Crystal & Symmetry & Method & Absorption cross section per unit volume of a small sphere in water from 400 to 700 nm [μm²/μm³] & Absorption cross section per unit volume of a small sphere in water from 700 to 1350 nm [μm²/μm³] \\
\hline
intermetallic Sc2Pt7Al12 & P-6 & r2SCAN & 19 & 4.2 \\